Computed values

Compound; Space group; Theory; B_0 [GPa]
Pd₃Cd₂; I4/mmm; GGA-PBEsol; 148
Ba4As9P3; P1; PET-MAD-S 1.6 (machine-learned potential); 34
HfTi3Ge2C6; P3m1; GGA-PBEsol; 167
CaLaAgTe₃; P2₁/m; GGA-PBEsol; 40
Au4SnSiBi4; Pm; GGA-PBEsol; 65
GaAsSSe₃; P1; PET-MAD-S 1.6 (machine-learned potential); 21
ZnSc₂Zr; P4/mmm; GGA-PBEsol; 78
GeSi₈C; R3m; PET-OMat-S (machine-learned potential); 90
Pd₂Au₂Zn; I4/mmm; HSE; 150
Sr₂CaLaIr; P4/mmm; GGA-PBEsol; 34
YScAl₄; F4̄3m; HSE; 88
NaGaH; R3̄m; GGA-PBEsol; 31
Sr₂Pt₂Sn; Immm; GGA-PBEsol; 77
CaHgZn₂Te₄; I4̄; PET-OMat-S (machine-learned potential); 34
Cs2Cu2SSe; Amm2; MACE-MPA-0+D3(BJ) (machine-learned potential); 19
Zr3TiN2; Amm2; GGA-PBEsol; 192
LaRhSiN; P4/nmm; PET-OMat-S (machine-learned potential); 142
Sc2Au2CuAg; I4/mmm; PET-MAD-S 1.6 (machine-learned potential); 106
ScTi7; P-6m2; GGA-PBEsol; 108
Zr4BiAs3Se4; Cm; GGA-PBEsol; 97
TiPt₂S₃Se₃; P3m1; rVV10; 46
SrMgGa₂; R3m; SevenNet-l3i5 (machine-learned potential); 26
Rb₂ZnO₂; I4/mmm; GGA-PBEsol; 29
Ta₂PtAl₃; P6₃/mmc; SevenNet-l3i5 (machine-learned potential); 187